DFT results

| Crystal | Space group | Method | m*_DOS (electrons) [m0] | Effective conduction band density of states (300 K) [cm⁻³] | CB1–CB2 separation [eV] | Effective mass of holes [m0] | Hole density-of-states effective mass [m0] | 300 K effective density of valence-band states N_V [cm⁻³] |
|---|---|---|---|---|---|---|---|---|
| Er2GeCl2 | P-3m1, #164 | r²SCAN+rVV10 | 0.99 | 2.5e+19 | 2.46 | 0.94 | 2.3 | 8.7e+19 |